DFT results

- [Fe(NCS)(H2O)5]²⁺(aq), octahedral, sextet, ligand bound by 1 N; ligand, in any protonation state: thiocyanate: B3LYP-D4/C-PCM with no outer waters highest harmonic frequency 3811 cm^-1